HSE06 gives Ag3Au (space group Cmcm) (remark: doubtful: it includes the strain energy of another functional's geometry) a ΔHf of -0.03 eV/atom.
r2SCAN predicts that Pd3Cu3Sn2 (space group Pmmm) has a near-Fermi-level density of states (DOS, window half-width ≈ 0.4 eV) of 0.390 states/eV per atom.
PBEsol predicts that neutral argon in an interstitial position (Ar_i) in Zn4Pt2La (space group P42/mnm) (28-atom cell, chemical potentials of the pure elements) has a defect formation enthalpy ΔHf of 5.05 eV.
LDA gives V4AlB5 (space group Amm2) a near-Fermi-level density of states (DOS, window half-width ≈ 0.4 eV) of 0.459 states/eV per atom.
HSE06 predicts that a (010)-oriented film of RhIrW (~9 Å thick, indexed on the ordered crystal's axes, outermost Ir replaced by Ru) has an E_vac − EF of 4.97 eV.
LDA predicts that a substitutional indium impurity at the magnesium site (In_Mg) (site 1 of 3) in Ag6YMg5 (space group P2/m) (doped with 20% indium) has a near-Fermi-level density of states (DOS, window half-width ≈ 0.4 eV) of 0.291 states/eV per atom.
LDA predicts that a substitutional silicon impurity at the arsenic site (Si_As) in arsenic(III) telluride (As2Te3) (space group P-1) (substituted fraction x = 1/18) has a calculated gap between the highest occupied and lowest unoccupied levels of 0.000 eV.
PBEsol gives a substitutional cadmium impurity at the copper site (Cd_Cu) in Cu2MgGeTe4 (space group I-42m) (substituted fraction x = 1/8) a substitution energy E_sub of -0.06 eV.
PBEsol predicts that ZnCu2GeS2Se2 (space group Pmn21) has an average volume per atom of 19.8 Å³/atom.
rVV10 predicts that a sheet of PtPd2Te3Se3 (space group R3) (4 layers) has a near-Fermi-level density of states (DOS, window half-width ≈ 0.2 eV) of 0.433 states/eV per atom.
rev-vdW-DF2 gives Sn4Zn4Te3Se5 (space group Cmm2) an average volume per atom of 28.4 Å³/atom.
PBEsol+SOC gives Al2PtCo (space group P21) a net magnetization of 0.16 Bohr magnetons per atom.
r2SCAN predicts that a neutral As-on-In antisite (site 3 of 7) in In7PAs4Sb2 (space group R3m) (42-atom cell, from the pure elements) has a defect formation enthalpy ΔHf of 1.40 eV.
r2SCAN gives the (100) Ni8Nb surface (space group I4/mmm) (15.0 Å thick) a net magnetization of 0.35 Bohr magnetons per atom.
mBEEF gives the (110) AuY2Mg surface (space group P4/mmm) (7.8 Å thick) a near-Fermi-level density of states (DOS, window half-width ≈ 0.2 eV) of 0.923 states/eV per atom.
HSE12s predicts that a neutral Li interstitial in RbLi2YCl6 (space group R-3) (40-atom cell) has a calculated widest gap in the density of states around EF of 6.540 eV, a net spin magnetization integrated over the cell of 1 μ_B and a largest on-site spin moment of 0.153 μ_B.
r2SCAN predicts that the (010) surface of Ca2AlSi (space group Amm2) (19.9 Å film) has a near-Fermi-level density of states (DOS, window half-width ≈ 0.2 eV) of 0.372 states/eV per atom.
r2SCAN gives Ga2Mo3B2 (space group Immm) a ΔHf of 0.10 eV/atom.
r2SCAN gives a substitutional silicon impurity at the gallium site (Si_Ga) (4-fold site) in Ga2Rh2Sr (space group Cmme) (substituted fraction x = 1/12) a near-Fermi-level density of states (DOS, window half-width ≈ 0.4 eV) of 0.393 states/eV per atom.
r2SCAN gives Zn substituting for Al (site 4 of 4) in GaAl2As3 (space group Pm) (6.25% Zn) an a-axis lattice constant of 6.948 Å, a b-axis length of 4.012 Å, a lattice constant c of 9.816 Å, a mean dopant-site bond length (CN = 4) of 2.447 Å and a relative variation of the volume per atom of -0.136 %.
mBEEF predicts that a neutral indium-on-aluminum antisite (In_Al) in ordered In0.5Ga0.25Al0.25P (space group Pc) (32-atom cell, chemical potentials of the pure elements) (remark: doubtful: it includes the strain energy of another functional's geometry) has a defect formation enthalpy ΔHf of 0.83 eV.
r2SCAN predicts that the (010) Nb2Ta surface (space group Cmmm) (20.8 Å thick) has a calculated Eg of 0.00 eV.
r2SCAN+D3(BJ)-ATM gives Sc3GaAlN5 (space group Imm2) a calculated Eg of 1.08 eV.
HSE03 gives L21 AlCu2Ti a near-Fermi-level density of states (DOS, window half-width ≈ 0.4 eV) of 0.345 states/eV per atom.
r2SCAN gives Rh23CdTa8 (space group P4/mmm) an a-axis lattice constant of 7.791 Å and a lattice constant c of 7.687 Å.
r2SCAN predicts that a neutral missing manganese atom (v_Mn) in AlMn4Hf (space group F-43m) (24-atom cell, chemical potentials of the pure elements) (remark: doubtful) has a defect formation enthalpy ΔHf of -0.19 eV.
PET-OMat-S (machine-learned potential) gives GaAl2Cu3Te6 (space group P31m) an average volume per atom of 28.3 Å³/atom.
HSE06+D3(BJ) predicts that BiSb5Te9 (space group P3m1) has a calculated widest gap in the density of states around EF of 0.500 eV and a calculated gap between the highest occupied and lowest unoccupied levels of 0.500 eV.
PET-OMat-S (machine-learned potential) gives a substitutional molybdenum impurity at the aluminum site (Mo_Al) in AlTi2C MAX phase (space group P63/mmc) (substituted fraction x = 1/8) a substitution energy E_sub of 1.84 eV.
TASK gives the (001) pyrite-type SiN2 surface (11.1 Å thick) an electron affinity of 1.03 eV.
PBEsol gives the (010) Ca2RhGeSn surface (space group C2/m) (8.8 Å thick) an E_vac − EF of 3.42 eV.
In experiments on Pd (fcc, Fm-3m), the mean surface energy is 2.1 J/m². LDA predicts that the (111) fcc palladium surface (13.4 Å thick) (remark: doubtful: it includes the strain energy of another functional's geometry) has a surface energy γ of 1.90 J m-2.